We ran hybrid DFT (HSE06) on iron on the gallium site near the interface of a-Al2O3 on a-InGaZnO4 (0.4 Å from interface 2 in a-InGaZnO4, coordinated by 5 O) (remark: one site in one model; one charge is only metastable; the glass itself may hold the carrier) and found that its trap energy E_T − E_V for the 0/-1 transition, with respect to the a-InGaZnO4 valence band is 2.92 eV, its depth of the (0/-1) defect level below the conduction band edge of amorphous InGaZnO4 is -0.30 eV, its trap energy E_T − E_V for the 0/-1 transition, with respect to the a-Al2O3 valence band is 2.79 eV and its depth of the (0/-1) defect level below the conduction band edge of amorphous Al2O3 is 2.64 eV.
When Zn on Si's site near the interface of amorphous SiO2 on amorphous InGaZnO4 (1.0 Å into the amorphous SiO2 from interface 1, at a site bonded to 4 O) is calculated with DFT (r2SCAN) (remark: one site in one model; includes a wider rearrangement of the stack; involves a charge at which the stack's own anions bond to each other; not converged with the cell's size; the same calculation in HSE06 missed its lab check), the trap energy E_T − E_V for the +2/+1 transition, with respect to the a-InGaZnO4 valence band is 0.14 eV and the trap energy E_T − E_V for the +1/-2 transition, with respect to the a-InGaZnO4 valence band is 0.65 eV.